Computed values

InZnZr [No. 194] / PET-OMAD-S (machine-learned potential) / average volume per atom: 18.9 Å^3/atom